DFT results

Rh4IrPtCu6 (space group Cm) by r²SCAN => mean interatomic distance between platinum and its 12 nearest neighbouring atoms 2.656 Å, mean interatomic distance between iridium and its 12 nearest neighbouring atoms 2.644 Å
Mo₂Co₅Pt (space group Amm2, orthorhombic) by r²SCAN => mean interatomic distance between platinum and its 12 nearest neighbouring atoms 2.599 Å
Nb₂PdPt₅ (space group C222, orthorhombic) by r²SCAN => mean interatomic distance between platinum and its 12 nearest neighbouring atoms 2.804 Å
Ni₃Cu₂Pt (space group C2/m, monoclinic) by r²SCAN => mean interatomic distance between platinum and its 12 nearest neighbouring atoms 2.554 Å, mean interatomic distance between copper and its 12 nearest neighbouring atoms 2.550 Å